Ca4Mg (space group Cc), neutral N interstitial, 30-atom cell, Ca-rich | r2SCAN+D3(BJ) (remark: doubtful: it includes the strain energy of another functional's geometry) | formation enthalpy -2.31 eV